InAlS2 (P3m1) | r2SCAN with independent particles and HSE06's gap, where absorption reaches 1 per μm (remark: by direct transitions alone, 0.35 eV above the indirect gap) | threshold energy hν for an absorption coefficient of 1 per micron: 1.73 eV
IrCs2OCl5 (Cmcm, orthorhombic), gap: HSE06, wavelength: 589, thickness: 500 | r2SCAN with independent particles and HSE06's gap, where absorption reaches 1 per μm | threshold energy hν for an absorption coefficient of 1 per micron: 2.97 eV
HfSr6O8 (Fm-3m, cubic), gap: G0W0, wavelength: 193, thickness: 500 | r2SCAN with independent particles and G0W0's gap, where absorption reaches 1 per μm | threshold energy hν for an absorption coefficient of 1 per micron: 5.80 eV
Ta7BiO19 (P-6c2, hexagonal) | r2SCAN with independent particles and HSE06's gap, where absorption reaches 1 per μm (remark: by direct transitions alone, 0.08 eV above the indirect gap) | threshold energy hν for an absorption coefficient of 1 per micron: 4.54 eV
BaTi2O5 (Cmcm), gap: HSE06, wavelength: 589, thickness: 500 | r2SCAN with independent particles and HSE06's gap, where absorption reaches 1 per μm (remark: by direct transitions alone, 0.33 eV above the indirect gap) | threshold energy hν for an absorption coefficient of 1 per micron: 4.00 eV
HgAg2GeTeS3 (P1, triclinic), gap: own, wavelength: 2000, thickness: 500 | r2SCAN with independent particles and r2SCANh's gap, where absorption reaches 1 per μm | threshold energy hν for an absorption coefficient of 1 per micron: 1.41 eV
CsSb2S4 (P-1) | r2SCAN with independent particles and HSE06's gap, where absorption reaches 1 per μm (remark: by direct transitions alone, 0.59 eV above the indirect gap) | threshold energy hν for an absorption coefficient of 1 per micron: 2.33 eV
NbCuO3F (P-1, triclinic) | r2SCAN+U with independent particles and r2SCAN+U's gap, where absorption reaches 1 per μm (remark: by direct transitions alone, 0.09 eV above the indirect gap) | threshold energy hν for an absorption coefficient of 1 per micron: 2.63 eV